σ-nickel pyrophosphate was studied in hybrid DFT (HSE06), where its free path beyond which half of the heat is carried at 300 K by the Boltzmann equation in HSE06 equals 12.8 nm and its share of the heat-carrying phonons' scattering that is by four-phonon collisions at 300 K by the Boltzmann equation in HSE06 equals 17.9 %.

α-copper(II) arsenate in P21/c, monoclinic was studied in r2SCAN+U, where its largest atomic moment equals 0.74 μB, its magnetisation equals 0.00 T and its lead of parallel spins over the best other order equals -10 meV per magnetic atom.

Within DFT (r2SCAN), Ir2Be2Al in P4/mbm is found to have a net magnetic moment of 0.0 μB/atom.

tetragonal Y5GaTe4 in I4/m, tetragonal was studied in r2SCAN+rVV10, where its net magnetic moment equals 0.0 μB/atom.

Within r2SCAN+U, Pb5Ti5O14 in P1 is found to have a shear modulus of 33 GPa and a Young's modulus of 83 GPa.

Within r2SCAN+U, triclinic Li3Ti2V3O10 in P-1, triclinic is found to have a largest atomic moment of 1.49 μB, a magnetisation of 0.00 T and a lead of parallel spins over the best other order of -6 meV per magnetic atom.

tetragonal CuCd2AlS4 in I-4, tetragonal was studied in hybrid DFT (HSE06), where its computed band gap equals 2.2 eV.

orthorhombic IrPtB in Fdd2, orthorhombic was studied in DFT (r2SCAN), where its net magnetic moment equals 0.0 μB/atom.

Sc4Zr3O12 in P-1 was studied in DFT (r2SCAN), where its formation energy equals -3.8 eV/atom.

Within DFT (r2SCAN), hexagonal Gd3WO6(BO3) in P63, hexagonal is found to have a density of 7.84 g/cm³, an energy above competing phases of -4 meV/atom and a cohesive energy of 6.97 eV/atom.

tetragonal K2HgSe2 in I4/mmm, tetragonal (temperature: 300, mass of: K, mass: 133.0) was studied in Boltzmann equation in the hybrid HSE06, with K's mass set to 133, where its mean lattice thermal conductivity at 300 K by the Boltzmann equation in HSE06, with one element's mass changed equals 0.87 W/(m K), its lattice thermal conductivity in its best direction at 300 K by the Boltzmann equation in HSE06, with one element's mass changed equals 0.91 W/(m K), its lattice thermal conductivity in its worst direction at 300 K by the Boltzmann equation in HSE06, with one element's mass changed equals 0.79 W/(m K), its ratio of the best direction's lattice thermal conductivity to the worst's at 300 K by the Boltzmann equation in HSE06, with one element's mass changed equals 1.15, its mean lattice thermal conductivity with one isotope of each element at 300 K by the Boltzmann equation in HSE06, with one element's mass changed equals 0.87 W/(m K) and its mean width of the phonons, as a share of their frequency, at 300 K by the Boltzmann equation in HSE06, with one element's mass changed equals 5.38 %.

Within DFT (r2SCAN), orthorhombic Zr3ZnS in Cmcm, orthorhombic is found to have a volume of 20 Å³/atom.